{"compound": "Sn2MoO6", "space_group": "Cmmm", "method": "HSE06, of the electrons alone, at long wavelengths", "refractive index": 2.157, "birefringence": 0.200}
{"compound": "Li7W5O16", "space_group": "P1", "method": "HSE06, on the structure from r2SCAN+U+rVV10, of the electrons alone, at long wavelengths", "refractive index": 2.094, "birefringence": 0.328}